Q: What does GGA-PBEsol give for a neutral N vacancy in zinc-blende GaN (F-43m) (32-atom cell) (remark: doubtful)?
A: The total spin moment ms of the cell is 0.413 Bohr magnetons and the highest spin magnetic moment among all atomic sites is 0.010 Bohr magnetons.

Q: What does r²SCAN give for a neutral Sc-site vacancy (V_Sc) in rhombohedral AlScO3 (R3c) (periodic cell with 40 atoms)?
A: The total spin moment ms of the cell is 3 Bohr magnetons and the highest spin magnetic moment among all atomic sites is 0.609 Bohr magnetons.

Q: What does PBEsol+U give for a neutral F-site vacancy (V_F) (site 2 of 2) in tetragonal MnLi2F6 (P42/mnm) (periodic cell with 36 atoms)?
A: The total spin moment ms of the cell is 13 Bohr magnetons and the highest spin magnetic moment among all atomic sites is 3.754 Bohr magnetons.

Task: estimate the r2SCAN+D3(BJ) result for a neutral Sc-site vacancy (V_Sc) (site 2 of 2) in monoclinic NbTaSc2O8 (P2) (periodic cell with 24 atoms).
Answer: total spin moment ms of the cell 3 Bohr magnetons and highest spin magnetic moment among all atomic sites 0.903 Bohr magnetons

Task: estimate the GGA-PBEsol result for Mo substituting for Nb (Mo_Nb) in cubic Co4NbTi (F-43m) (1/4 substitution) (remark: doubtful).
Answer: total spin moment ms of the cell 3.078 Bohr magnetons

Q: What does LDA give for Ge substituting for As (site 1 of 5) in Ga5AlAs5Sb (P3m1) (20% Ge) (remark: doubtful)?
A: The total spin moment ms of the cell is 0.140 Bohr magnetons and the highest spin magnetic moment among all atomic sites is 0.036 Bohr magnetons.

Task: estimate the GGA-PBEsol result for Ga substituting for Cd (Ga_Cd) in tetragonal ZnCdTe2 (P-4m2) (1/8 substitution) (remark: doubtful).
Answer: total spin moment ms of the cell 0.383 Bohr magnetons and highest spin magnetic moment among all atomic sites 0.084 Bohr magnetons

Task: estimate the PBE+D3(BJ) result for Te substituting for Cl (Te_Cl) in rhombohedral Ti2N2ClBr (R3m) (1/4 substitution) (remark: doubtful: the moment doesn't fit the electron count, so bands are partly filled on this k-mesh).
Answer: total spin moment ms of the cell 0.719 Bohr magnetons and highest spin magnetic moment among all atomic sites 0.233 Bohr magnetons

Q: What does GGA-PBEsol give for a neutral C vacancy (site 4 of 5) in SnSi4C5 (R3m) (40-atom cell) (remark: doubtful: the moment doesn't fit the electron count, so bands are partly filled on this k-mesh)?
A: The total spin moment ms of the cell is 1.122 Bohr magnetons and the highest spin magnetic moment among all atomic sites is 0.183 Bohr magnetons.

Q: What does GGA-PBEsol give for a neutral Pb-on-S antisite (site 1 of 2) in Pb4S2SeTe (P2/m) (32-atom cell) (remark: doubtful: the moment doesn't fit the electron count, so bands are partly filled on this k-mesh)?
A: The total spin moment ms of the cell is 1.788 Bohr magnetons and the highest spin magnetic moment among all atomic sites is 0.637 Bohr magnetons.

Task: estimate the GGA-PBE result for a neutral Cd-site vacancy (V_Cd) in orthorhombic ZnCdSe2 (Pmc21) (periodic cell with 32 atoms) (remark: doubtful: the moment doesn't fit the electron count, so bands are partly filled on this k-mesh).
Answer: total spin moment ms of the cell 1.245 Bohr magnetons and highest spin magnetic moment among all atomic sites 0.134 Bohr magnetons

Q: What does TPSS give for Al substituting for Si (Al_Si) in orthorhombic ZnCdSiO4 (I212121) (1/4 substitution) (remark: doubtful)?
A: The total spin moment ms of the cell is 1 Bohr magnetons.